{"formula": "bare NiAl(110)", "case": "C atom (bonded to 3 H and C; one of 2 alike) of intact adsorbed HNEt2, coverage 1.08 per nm²", "xc": "r2SCAN ΔSCF on r2SCAN+rVV10 geometries", "remark": "its lab check passed, but had no case like this; the hole is probably overscreened in this small cell", "binding energy E_b of the carbon 1s level with respect to the Fermi energy after calibration to one experimental line [eV]": 285.22}
{"formula": "α-cristobalite SiO2(101) with 4.9 single silanols per nm²", "case": "C atom (in C7H12HfNO2; bonded to H, 2 C and Hf; one of 5 alike) of the adsorbed product of the step O-Hf(C5H5)(NMe2)2* + H2O2 → O-Hf(C5H5)(NMe2)(OOH)* + HNMe2 (earlier: HfCp(NMe2)3 binds at O-H and loses NMe2 as HNMe2), coverage 0.61 per nm²", "xc": "r2SCAN ΔSCF on r2SCAN+rVV10 geometries", "remark": "its lab check passed, but had no case like this; the product may have lower forms", "C 1s binding energy (referenced to the vacuum level of the adsorbate-free surface, calibrated to one measured line) [eV]": 289.97}
{"formula": "N dangling bond (backed by two Si) near the interface of nitrided SiO2 on Si0.75Ge0.25(110) strained to Si", "case": "Si0.75Ge0.25 side of interface 2, d = 0.2 Å", "xc": "HSE06", "remark": "one site in one model; the defect moves or rebonds away from this site; this method failed its lab check on Si and SiC", "Franck–Condon (vertical) charge transition level, +1 → 0, above the Si0.75Ge0.25 valence band edge [eV]": 0.58, "Franck-Condon shift in the final state of the +1 → 0 charge transition [eV]": 0.23, "Franck–Condon (vertical) charge transition level, 0 → +1, above the Si0.75Ge0.25 valence band edge [eV]": -0.07, "Franck-Condon shift in the final state of the 0 → +1 charge transition [eV]": 0.43, "ΔQ (+1/0) [amu^½ Å]": 2.8}
{"formula": "gas-phase reaction Co(iPr-fmd)3 → Co(iPr-fmd)2 + iPr-fmd", "case": "iPr-fmd: N,N'-diisopropylformamidinato", "xc": "ωB97M-V//PBE0-D3(BJ)", "remark": "not checked against measurements; the functionals disagree widely", "ΔH_diss(298 K) of the bond [kJ mol⁻¹]": 163.6, "reaction free energy at 298 K and 1 bar [kJ mol⁻¹]": 77, "reaction free energy at 500 K and 1 bar [kJ mol⁻¹]": 21, "reaction free energy at 700 K and 1 bar [kJ mol⁻¹]": -34}
{"formula": "SiH3 adsorbed on Ni/Si-terminated NiSi(111)", "xc": "optB88-vdW//rev-vdW-DF2", "remark": "the same calculation in rev-vdW-DF2 missed its lab check", "ΔE_form (ref. SiH4(g) and H2(g)) [eV]": -0.89}
{"formula": "monoclinic ZrO2, space group P21/c, with Ca on 3.12% and Nb on 6.25% of cation sites", "case": "fully relaxed Zr29Nb2CaO64 supercell, one special quasi-random structure", "xc": "r2SCAN", "remark": "not checked against measurements", "min(a_pc, b_pc, c_pc) [Å]": 5.149, "pseudocubic lattice parameter b_pc, with a_pc ≤ b_pc ≤ c_pc [Å]": 5.223, "largest pseudocubic lattice parameter [Å]": 5.327}
{"formula": "cobalt monosilicide", "sg": "P2_13", "case": "vanadium incorporated on the Si sublattice", "xc": "PBEsol + defect scattering theory", "remark": "not checked against measurements; only the initial slope, as a whole at.% may add far less; may not be converged with the cell's size", "Δρ_0/c in the dilute limit [μΩ cm per at.%]": 44.7}
{"formula": "chlorotrimethylsilane on the bare InP(110) surface", "case": "molecular adsorption, coverage 0.68 nm⁻²", "xc": "r2SCAN+rVV10", "deformation energy of the surface [eV]": 0.04, "adsorbate deformation energy [eV]": 0.06, "ΔE_int of the deformed adsorbate and slab [eV]": -0.78, "nonlocal dispersion contribution to the adsorption energy [eV]": -0.33}
{"formula": "AlN(0001), with NH2 on three in four of the top Al atoms and NH3 on the rest", "case": "reaction N-H* + Hf(OtBu)4 → N-Hf(OtBu)3* + tBuOH (Hf(OtBu)4 = tetrakis(tert-butoxo)hafnium), 1.00 nm² cell, gas at 10 Pa", "xc": "transition-state theory on ωB97M-V//r2SCAN+rVV10", "remark": "r2SCAN+rVV10 missed its lab check on sticking probabilities; crowded by its periodic images; the polar slab has an unscreened field", "Arrhenius activation energy at 250 °C, relative to the adsorbed state [eV]": 0.97, "log10 of the forward rate constant from the adsorbed state (s⁻¹) at 250 °C": -1.2, "log10(k_−1/s⁻¹) for the reverse step at 250 °C": 12.7, "log10 of the reaction probability at 250 °C": -9.2}
{"formula": "oxygen interstitial (O_i) in a-In-Ga-Zn-O with In:Ga:Zn = 1:3:6", "case": "at a site where it rests at charge 0 as a peroxide ion, with O bonded to Ga at 1.92 Å, Zn at 2.13 Å, Zn at 2.19 Å, and O bonded to Zn at 2.08 Å, Ga at 2.08 Å", "xc": "HSE06 (relaxed in HSE06)", "remark": "a learned potential made the glass; not checked against measurements, and a related check on crystals missed; the RPA puts such levels lower in energy; one site in one model; includes a lasting rearrangement of the glass", "charge-state transition level (0/-2) under the CBM [eV]": 1.33}
{"formula": "gas-phase reaction TiCp2Me2 + H2O → TiCpMe2(OH) + CpH", "xc": "PBE0-D3(BJ)", "remark": "not checked against measurements; the barrier from the reactants' complex may be much higher", "one-step activation enthalpy at 298 K relative to the separated reactants [kJ mol⁻¹]": 87.3, "S(TS) − ΣS(separated reactants) at 298 K and 1 bar, one step [J/(mol K)]": -136}
{"formula": "bare ruthenium(0001)", "case": "dicarbonyl(cyclopentadienyl)(ethyl)ruthenium adsorbed on a full inhibitor layer of bis(dimethylamino)dimethylsilane (bound by SiMe2(NMe2)2 → SiC6H17N2* + ½ H2; 1.9 per nm²), less one molecule per cell,, 1.57 nm² supercell", "xc": "r2SCAN+rVV10", "remark": "not checked against measurements", "molecular adsorption energy, E(surface + molecule) − E(surface) − E(molecule) [eV]": -2.52}